First-principles data

Compound, Symmetry, System, Theory, Result
zavaritskite (bismuthyl fluoride), -, -, r²SCAN, averaged Bi self-IFC 163 N/m; averaged O self-IFC 121 N/m; averaged F self-IFC 47 N/m
SrGe2O5, No. 2, at 300 K, r²SCAN, lattice thermal conductivity along the a axis 4.3 W/m-K; b-direction phonon thermal conductivity k_ph 4.6 W/m-K; c-axis phonon thermal conductivity k_ph 5.5 W/m-K